DFT results

1. GeSi<sub>3</sub>C<sub>3</sub>Sn (space group P3m1), Sb<sub>Ge</sub>, 1/4 substitution: PBEsol+D3(BJ) (remark: doubtful: it includes the strain energy of another functional's geometry) substitutional energy 0.8 eV
2. InAlPAs (space group P3m1), Zn<sub>Al</sub> (site 1 of 3), 1/9 substitution: RPBE (remark: doubtful: it includes the strain energy of another functional's geometry) substitutional energy 1.3 eV
3. AlTlS<sub>2</sub> (space group P6<sub>3</sub>/mmc), Mn<sub>Al</sub>, 1/8 substitution: PET-OMat-S (machine-learned potential) substitutional energy 1.2 eV
4. alpha-Si3N4 (space group P31c), Bi substituting for Si (site 1 of 2), 1 in 12: MACE-MPA-0+D3(BJ) (machine-learned potential) substitutional energy 7.2 eV
5. Sn<sub>2</sub>Si<sub>3</sub>GeN<sub>8</sub> (space group Pm), Hf<sub>Sn</sub> (site 1 of 2), 1/4 substitution: PBEsol substitutional energy -3.8 eV
6. 211 MAX phase Zr<sub>2</sub>AlC, S<sub>C</sub>, 1/8 substitution: vdW-DF-cx (remark: doubtful: it includes the strain energy of another functional's geometry) substitutional energy -1.3 eV
7. Sr<sub>2</sub>PbTiO<sub>6</sub> (space group P4mm), vanadium replacing Ti, 1/4 substitution: PBEsol (remark: doubtful: it includes the strain energy of another functional's geometry) substitutional energy 1.9 eV
8. ZrSiS (space group Cmme), O substituting for S, under +1.6% of biaxial strain in the (110) plane, 1 in 8: SevenNet-l3i5 (machine-learned potential) substitutional energy -1.1 eV
9. rhombohedral antimony, As<sub>Sb</sub>, 1/32 substitution: PBEsol (remark: doubtful: it includes the strain energy of another functional's geometry) substitutional energy 0.1 eV
10. Sn<sub>2</sub>Ge<sub>3</sub>Si<sub>3</sub> (space group P1), Sb<sub>Ge</sub> (site 2 of 6), 1/12 substitution: PBEsol substitutional energy 0.6 eV
11. CdHgTe<sub>2</sub> (space group R3m), In<sub>Hg</sub>, 1/7 substitution: SevenNet-0 (machine-learned potential) substitutional energy -0.4 eV
12. Sn3CGe2 (space group P3m1), Al substituting for Sn (next to 4 Ge), 1 in 12: PBE (remark: doubtful) substitutional energy -0.3 eV
13. HfTiGa4 (space group I-4m2), In substituting for Ga (next to 6 Ga, 2 Hf and 4 Ti), 1 in 16: PET-OMAD-S (machine-learned potential) substitutional energy 0.7 eV
14. ZrTa<sub>4</sub>C<sub>5</sub> (space group R-3m), Cl<sub>C</sub> (site 2 of 3), 1/20 substitution: PBEsol substitutional energy 2.1 eV
15. Al<sub>2</sub>PAs (space group Cm), Ga<sub>Al</sub> (next to 1 As and 3 P), in-plane biaxial strain of -3.6%, (11-20) orientation (pseudocubic {110}), 1-in-18 substitution: PBE (remark: doubtful: it includes the strain energy of another functional's geometry) substitutional energy 0.5 eV
16. Al3GaN4 (space group Pm-3m), Ti substituting for Ga, 1 in 4: PBEsol substitutional energy -1.8 eV
17. Ga3As2Sb (space group P3m1), Sn substituting for Sb, 1 in 4: revTPSS (remark: doubtful: it includes the strain energy of another functional's geometry) substitutional energy 0.5 eV
18. Ge7C (space group P-43m), B substituting for C, 1 in 4: SevenNet-l3i5 (machine-learned potential) substitutional energy -1.3 eV
19. In<sub>3</sub>GaP<sub>4</sub> (space group Amm2), Fe<sub>Ga</sub>, 1/4 substitution: PBE (remark: doubtful: it includes the strain energy of another functional's geometry) substitutional energy 1.8 eV
20. Au<sub>2</sub>CdHfSn<sub>2</sub> (space group R3m), P<sub>Sn</sub> (10-fold site), 1/8 substitution: PBE substitutional energy 0.4 eV
21. Ag<sub>3</sub>Cu<sub>3</sub>Sn<sub>2</sub> (space group Pmm2), Cd<sub>Ag</sub> (site 2 of 2), biaxially strained by -0.75% in the ordered crystal's own (100) plane, 1 out of 12: PBE (remark: doubtful: it includes the strain energy of another functional's geometry) substitutional energy 0.5 eV
22. Pt<sub>3</sub>Pd<sub>2</sub>Ni<sub>3</sub>Si<sub>4</sub> (space group Pm), As<sub>Si</sub> (next to 2 Ni, 1 Pd and 4 Pt), 1/8 substitution: PET-OMAD-S (machine-learned potential) substitutional energy 1.5 eV
23. lead scandium tantalate (space group Amm2), Al<sub>Pb</sub>, 1/6 substitution: PET-OMat-S+D3(BJ) (machine-learned potential) substitutional energy -0.5 eV
24. Cu4InAu3Sn4 (space group P4mm), Pd substituting for Au (site 3 of 3), 1 in 6: PBEsol (remark: doubtful: it includes the strain energy of another functional's geometry) substitutional energy -0.2 eV
25. ScTa<sub>2</sub>V (space group Pmm2), Nb<sub>Sc</sub>, 1/8 substitution: PBE (remark: doubtful) substitutional energy -0.9 eV
26. HfZrN<sub>2</sub> (space group P4/mmm), C<sub>N</sub> (next to 2 Hf and 4 Zr), 1/16 substitution: PET-OMat-S (machine-learned potential) substitutional energy 1.4 eV
27. zincblende gallium phosphide (space group F-43m), Sb<sub>P</sub>, 1/27 substitution: PET-OMat-S (machine-learned potential) substitutional energy 1.1 eV
28. Ga<sub>3</sub>AlP<sub>2</sub>As<sub>2</sub> (space group P1), Zn<sub>Al</sub>, 1/4 substitution: PBE substitutional energy 1.2 eV
29. xenotime-type lutetium phosphate, Ti<sub>Lu</sub>, 1/6 substitution: PBEsol substitutional energy 3.5 eV
30. MoWN<sub>2</sub> (space group P3m1), C<sub>N</sub> (site 2 of 4), 1/16 substitution: PBE substitutional energy -0.1 eV
31. MnB2VO6 (space group R-3), Sb substituting for V, 1 in 4: r2SCAN (remark: doubtful: it includes the strain energy of another functional's geometry) substitutional energy 3.4 eV
32. SiGe (space group I-4m2), B<sub>Si</sub> (next to 2 Ge and 2 Si), 1/15 substitution: PBE (remark: doubtful: it includes the strain energy of another functional's geometry) substitutional energy 0.9 eV